Computed values

At the DFT (LDA) level, a (112̄0)-oriented surface of MoN (space group No. 194) (4.2 Å film) shows a work function of 4.34 eV. In the lab, MoN (phase not stated) shows a work function of 5.33 eV (capacitor top electrode material). According to DFT (PBE), a (101̄0)-oriented surface of InHf₂C MAX phase (8.6 Å film) has a work function of 3.76 eV. According to DFT (r2SCAN), the (110) surface of rock-salt SnSe (space group Fm-3m) (6.3 Å film) (remark: doubtful) has a work function of 4.19 eV. In the lab, SnSe (Pnma) shows a work function of 3.9 eV. At the DFT (LDA) level, a 2D sheet of ScSbSTe₂ (space group No. 160) (3 layers) (remark: doubtful) shows a work function of 3.34 eV. According to DFT (PBEsol), a (110) slab of ZnLiP (about 8 Å thick, with Hg for the outermost Li) has a work function of 4.95 eV. According to DFT (PBEsol), a (110) film of V2CB (about 8 Å thick ({100} on the underlying cubic axes), with Nb for the outermost V) has a work function of 4.12 eV. According to DFT (r2SCAN), a (010)-oriented surface of Mo₂WTa₂ (space group No. 69) (6.9 Å film) has a work function of 4.81 eV. According to DFT (PBEsol), a (110)-oriented surface of NbTaSe₈ (space group No. 89) (12.5 Å film) has a work function of 4.04 eV. At the DFT (PBEsol) level, a (001)-oriented surface of FeB-type NiY (5.4 Å film) shows a work function of 3.04 eV. According to WC, a (110)-oriented surface of PbGe (space group No. 216) (13.6 Å film) has a work function of 4.31 eV. At the DFT (PBEsol) level, a (110)-oriented surface of WGeSi (space group No. 107) (9.2 Å film) shows a work function of 4.44 eV. According to DFT (PBEsol), a (001)-oriented surface of rock-salt ZrN (space group No. 225) (13.8 Å film) has a work function of 2.45 eV. Experimentally, ZrN (Fm-3m) has a work function of 3.9 eV. According to DFT (PBE), the (100) surface of HfNiSi2 (space group Pmn21) (5.7 Å film) has a work function of 4.35 eV. At the DFT (PBE) level, a (010)-oriented surface of WCoP (space group No. 62) (7.5 Å film) shows a work function of 4.80 eV. At the revPBE level, a (001)-oriented surface of TiSi2-type TiGe₂ (8.8 Å film) shows a work function of 3.75 eV. At the DFT (r2SCAN) level, a (001)-oriented surface of orthorhombic MnP (space group No. 62) (5.8 Å film) (remark: doubtful) shows a work function of 5.15 eV. At the DFT (PBE) level, the (110) surface of fcc Ca (space group Fm-3m) (7.8 Å film) shows a work function of 2.76 eV. In the lab, Ca (Fm-3m) shows a work function of 2.87 eV (photoelectric). At the BLYP level, the (110) surface of Co2CrSi (space group Fm-3m) (6.0 Å film) shows a work function of 4.10 eV. According to DFT (PBEsol), a (112̄0)-oriented surface of ZrHfN₂ (space group No. 187) (6.3 Å film) has a work function of 3.88 eV. At the DFT (PBEsol) level, P substituting for S (P_S) in a sheet of TiHfS₂Se₂ (1 in 12) shows a work function of 5.84 eV. According to DFT (PBE), a (110) slab of CoSi (about 10 Å thick) has a work function of 4.83 eV. At the DFT (PBEsol) level, a (112̄0) slab of TiS (about 11 Å thick, with O for the outermost S) shows a work function of 3.14 eV. According to DFT (r2SCAN), a (100)-oriented surface of NiTiSi₂ (space group No. 31) (3.8 Å film) has a work function of 4.58 eV. According to DFT (r2SCAN), a 2D sheet of Y₂C₂IBr has a work function of 4.38 eV.